First-principles data

Compound, Symmetry, Theory, Elastic shear modulus [GPa], Young's modulus [GPa], Negative ratio of transverse to axial strain, ρ_calc [g/cm³], Bulk modulus [GPa], Universal anisotropy, experiment
LiZn(SO4)F, Pnma, DFT-r2SCAN, 30.9, 82.6, 0.34, 3.59, 80.9, 1.7, -
tetragonal LaCu2GaSi, "I4mm, tetragonal", DFT-r2SCAN, 59.0, 149, 0.26, 6.82, 102, 0.19, -
orthorhombic SrZnOS, "Cmc2_1, orthorhombic", DFT-r2SCAN, 33.0, 84.8, 0.29, 4.28, 65.6, 0.67, -
tetragonal La2PtGa8, "P4/mmm, tetragonal", DFT-r2SCAN, 42.9, 108, 0.26, 7.56, 75.7, 0.14, -
orthorhombic Ag2Au3Sb, "Cmmm, orthorhombic", DFT-r2SCAN, 14.5, 41.6, 0.44, 13.7, 110, 1.5, -
rhombohedral Zr3Ru4Sn, "R-3m, rhombohedral", DFT-r2SCAN, 102, 263, 0.28, 9.70, 200, 0.10, -
27R-SiC, "R3m, rhombohedral", DFT-r2SCAN, 202, 468, 0.16, 3.22, 228, 0.13, "density = 3.21 g/cm³ (27R); SiC (phase not stated): Poisson's ratio = 0.16 (ceramic, hot pressed), bulk modulus = 214 GPa (ceramic, armour-grade tile, density 3.152 g/cm3, ultrasonic); SiC (α, P63mc): shear modulus = 177 GPa (ceramic, sintered), Young's modulus = 420 GPa (ceramic, pressureless sintered, about 96-99% dense, with sintering additives)"
tetragonal Nb5W4, "I4/mmm, tetragonal", DFT-r2SCAN, 68.9, 188, 0.36, 13.1, 229, 0.50, -